Computed values

According to the Boltzmann equation for a metal (r2SCAN, scaled by Ziman's formula, with PBEsol's spin-orbit correction), La3N6Ta2 (I4/mmm) has a ρph(77 K) from Ziman's formula (r2SCAN, with any SOC correction) of 6.37 uOhm cm.

At the the Boltzmann equation for a metal (r2SCAN, scaled by Ziman's formula, with PBEsol's spin-orbit correction) level, BaInSn (P3m1) (spin-orbit: if heavy) shows a ρph(77 K) from Ziman's formula (r2SCAN, with any SOC correction) of 22.80 uOhm cm.

According to the Boltzmann equation for a metal (r2SCAN, scaled by Ziman's formula, with PBEsol's spin-orbit correction), COs2SiY (Cmcm) has a ρph(77 K) from Ziman's formula (r2SCAN, with any SOC correction) of 7.17 uOhm cm.

At the the Boltzmann equation for a metal (r2SCAN, scaled by Ziman's formula, with PBEsol's spin-orbit correction) level, CaMgPt (Pnma) shows a ρph(77 K) from Ziman's formula (r2SCAN, with any SOC correction) of 2.21 uOhm cm.

According to the Boltzmann equation for a metal (r2SCAN, scaled by Ziman's formula, with PBEsol's spin-orbit correction), Li2Tl (Cmcm) has a ρph(77 K) from Ziman's formula (r2SCAN, with any SOC correction) of 4.49 uOhm cm.

According to the Boltzmann equation for a metal (r2SCAN, scaled by Ziman's formula, with PBEsol's spin-orbit correction), ordered W0.5Mo0.5C (Pmm2) has a ρph(77 K) from Ziman's formula (r2SCAN, with any SOC correction) of 0.63 uOhm cm.

According to the Boltzmann equation for a metal (r2SCAN, scaled by Ziman's formula, with PBEsol's spin-orbit correction), C4TaTi3 (Pm-3m) has a ρph(77 K) from Ziman's formula (r2SCAN, with any SOC correction) of 0.96 uOhm cm.

At the the Boltzmann equation for a metal (r2SCAN, scaled by Ziman's formula, with PBEsol's spin-orbit correction) level, Ag5Mg6Tl (Cmmm) shows a ρph(77 K) from Ziman's formula (r2SCAN, with any SOC correction) of 1.61 uOhm cm.